- Pca2_1 HfO$_{2}$ (011) slab in vacuum (4 cation layers), polar direction c, 37 Å² surface cell with 1 H⁺ attached to the negative face and 1 OH⁻ to the positive face: r2SCAN+rVV10 (remark: not checked against measurements) tensile surface stress along the 5.22 Å in-plane lattice vector (compression negative) -0.91 N/m, surface stress component perpendicular to the 5.22 Å axis (positive in tension) 3.74 N/m, absolute value of the shear surface stress τ$_{xy}$ with x parallel to the 5.22 Å lattice vector 0.12 N/m